Computed values

MoFeNiRh in I-4m2 by r2SCAN with spin–orbit coupling -> μ_orb of Rh (spins ∥ a) 0.006 Bohr magnetons
MnInAlF₆ in P312 by r2SCAN with spin–orbit coupling -> μ_orb of Mn (spins ∥ c) 0.002 Bohr magnetons, orbital moment μL of Mn with magnetisation parallel to [1 −1 0] 0.002 Bohr magnetons
NbMnAl₂ in P4/mmm by r2SCAN with spin–orbit coupling -> μ_orb of Mn (spins ∥ c) 0.021 Bohr magnetons, μ_orb of Mn (spins ∥ a) 0.013 Bohr magnetons
Cs₂TlFeO₄ in I-4 by r2SCAN with spin–orbit coupling -> μ_orb of Fe (spins ∥ c) 0.010 Bohr magnetons, μ_orb of Fe (spins ∥ a) 0.013 Bohr magnetons
V₃Mn₂Ga₂ in R-3m by r2SCAN with spin–orbit coupling -> μ_orb of Mn (spins ∥ c) 0.009 Bohr magnetons, μ_orb of Mn (spins ∥ a) 0.013 Bohr magnetons
Na₄Sc₃CrSe₈ in R-3m by r2SCAN with spin–orbit coupling -> chromium orbital moment m_orb for the [0.50 1 −0.79] spin direction 0.004 Bohr magnetons
Na₃ZrV₂S₆ in C2/m by r2SCAN with spin–orbit coupling -> vanadium orbital moment m_orb for the [0.09 0.35 1] spin direction -0.033 Bohr magnetons, vanadium orbital moment m_orb for the [1 0.39 −0.15] spin direction -0.026 Bohr magnetons
Co₃Ni₄Rh in C2/m by r2SCAN with spin–orbit coupling -> rhodium orbital moment m_orb for the [0.94 0 1] spin direction 0.041 Bohr magnetons, rhodium orbital moment m_orb for the [−0.01 0 1] spin direction 0.051 Bohr magnetons